Calculated properties

With HSE06, we obtain for Cd2(SO4)(OH)2 (C2/c) a net moment of 0.0 μB/atom. With r²SCAN, we obtain for TmMn6Si6 (P6/mmm) (remark: 4f moments left out) a net moment of 0.0 μB/atom. Calculations on ScTa2Al4 (I4/mmm) with r²SCAN yield a net moment of 0.0 μB/atom. With r²SCAN, we obtain for Hf2CuGa3 (Cm) a net moment of 0.0 μB/atom. With HSE06, we obtain for K2Zn3Se4 (Ibam) a net moment of 0.0 μB/atom. With r2SCAN+rVV10, we obtain for DySCl (P2_1/c) (remark: 4f moments left out) a net moment of 0.0 μB/atom. With r²SCAN, we obtain for Sc2GaTe (Cmcm) a net moment of 0.0 μB/atom. Calculations on SbNS2F6 (C2/m) with rev-vdW-DF2 yield a net moment of 0.0 μB/atom. Calculations on MgCd2(PO4)2 (P-1) with r2SCAN+U yield a net moment of 0.0 μB/atom. With r2SCAN+rVV10, we obtain for Ca2BiF (P2_1/c) a net moment of 0.0 μB/atom. Calculations on BaSrZrNbO6 (P4mm) with r²SCAN yield a net moment of 0.0 μB/atom. With HSE06, we obtain for K3NO4 (Pnma) a net moment of 0.0 μB/atom. With r2SCAN+U+rVV10, we obtain for CuMnCl3 (C2/m) a net moment of 0.0 μB/atom. Calculations on V6SiAs (Pm-3) with r²SCAN yield a net moment of 0.0 μB/atom. With r²SCAN, we obtain for Ni2Co3O8 (C2/m) a net moment of 0.0 μB/atom. Calculations on Cd2Zn2TeS3 (C2) with r2SCAN+rVV10 yield a net moment of 0.0 μB/atom. With r2SCAN+U, we obtain for monoclinic sodium manganese dioxide a net moment of 0.0 μB/atom. With r2SCAN+rVV10, we obtain for Ba2W2N5 (C2/m) a net moment of 0.0 μB/atom. With r²SCAN, we obtain for Hf2Pd (I4/mmm) a net moment of 0.0 μB/atom. Calculations on AgIn2SbTe2 (I-4m2) with HSE06 yield a net moment of 0.0 μB/atom. With r2SCAN+rVV10, we obtain for ScAsS (P4/nmm) a net moment of 0.0 μB/atom. With r2SCAN+rVV10, we obtain for K2Mo2O7 (potassium dimolybdate) (P-1) a net moment of 0.0 μB/atom. Calculations on Ag2SiTe2Se (Cmc2_1) with r2SCAN+rVV10 yield a net moment of 0.0 μB/atom. Calculations on PtTeI2 (P2_1/m) with r2SCAN+rVV10 yield a net moment of 0.0 μB/atom.